First-principles data

Task: estimate the PET-OMat-S (machine-learned potential) result for NaAg2PS4 [I-42m].
Answer: shear modulus (Hill average) 15.30 GPa, Young's modulus (Hill average) 40.89 GPa, elastic constant C11 65.46 GPa, elastic constant C12 34.33 GPa, elastic constant C13 33.02 GPa and elastic constant C33 48.12 GPa

Q: What does HSE12 give for CoPt<sub>2</sub>Pd (11-20) [R-3m] (8.1 Å film)?
A: The calculated band gap is 0.0 eV.

Q: What does r²SCAN+SOC give for neutral antisite Ir on the Mg sublattice in MgNb<sub>2</sub>Ir<sub>3</sub> [P4/mmm] (24-atom cell)?
A: The density of states within about 0.4 eV of the Fermi level is 0.861 states/eV per atom.

Task: estimate the AM05 result for a Co-for-Pd substitution in BaLaPd<sub>2</sub>Ga<sub>2</sub> [P-3m1] (1 in 8).
Answer: density of states within about 0.4 eV of the Fermi level 0.814 states/eV per atom

Q: What does optPBE-vdW give for a sheet of AgGaP2Se6 [P-31c] (1 layer)?
A: The electron affinity is 4.8 eV.

Q: What does DFT-LDA give for a neutral C interstitial in CaRhN [P42/mmc] (24-atom cell, from the pure elements) (remark: doubtful: it includes the strain energy of another functional's geometry)?
A: The formation energy is 1.5 eV.

Q: What does r²SCAN give for a Si-for-Ge substitution (site 2 of 2) in KNaAl<sub>2</sub>Ge<sub>2</sub> [P4mm] (12.5% Si)?
A: The lattice constant a is 4.201 Å, the lattice constant c is 8.037 Å, the mean distance from the doped site to its 4 nearest neighbours is 2.555 Å and the change in volume per atom is -0.537 %.

Task: estimate the DFT-LDA result for Cd<sub>2</sub>OS (010) [Cm] (7.7 Å film) (remark: doubtful: it includes the strain energy of another functional's geometry).
Answer: surface energy 0.6 J/m²